DFT results

Crystal, Space group, System, Functional, Remark, Result
α-aluminum(III) oxide, R3̄c, "substitutional Ga on the Al site next to a vacant Al site (Ga(Al)–Va(Al)), charge 0, spin 3/2, about C1 symmetry, nucleus: Ga with 6 O at 1.87 to 2.06 Å, part of the defect, 2.03 Å from the atom with the most spin", r2SCAN on HSE06 geometries, a state with opposed spins is lower; the ground state is unsure; the isotropic part lacks core polarization; in a test radical the isotropic part was over 25% off the all-electron value, gallium-69 contact hyperfine constant -29.0 MHz; Ga-69 dipolar hyperfine constant A_dip (A∥ = A_iso + 2A_dip) 0.78 MHz
amorphous oxide of In and Ga in the atomic ratio 2:1, -, "O atom (neighbours Ga at 1.91 Å (which has 4 O), In at 2.15 Å (4 O), In at 2.23 Å (6 O), In at 2.30 Å (5 O); 2.61 Å from the defect) at an O vacancy with one H 2.6 Å away (charge -1; as H on metal; the missing O was bonded to 3 In and 1 Ga; the metals nearest to the vacant site are In at 1.7 Å, Ga at 2.2 Å, In at 2.2 Å, Ga at 2.5 Å and Ga at 3.5 Å)", r2SCAN ΔSCF, "not checked against measurements; a learned potential made the glass; metals trap two of the electrons, and in HSE06 such forms are almost never as stable as charge +1; without the cell's charged background, about 0.2 eV higher per unit of positive charge", ΔBE(O 1s) relative to the O mean in the defect-free film 0.20 eV
fluorinated (110)-oriented rutile SnO₂ with a surface fluorine concentration of 9.3 atoms nm⁻², -, "reaction Sn(THF)* + 4 F* → Sn vacancy + SnF4(THF)(g) at a top Sn atom (originally bonded to 5 O and 1 F), 1.29 nm² surface cell", HSE06-D3(BJ)//r2SCAN+rVV10, not checked against measurements; a state may be metastable; sensitive to the slab's thickness, desorption energy of the etching product 3.79 eV
O₂ on Ge(111) whose top Ge atoms each carry one H, -, "adsorbed as the whole molecule, 0.80 per square nanometre", r2SCAN+rVV10, "not checked against measurements; at best metastable, as a reacted form is lower in r2SCAN+rVV10", "adsorption energy, defined as E(adsorbate/surface) − E(surface) − E(free adsorbate) -0.07 eV"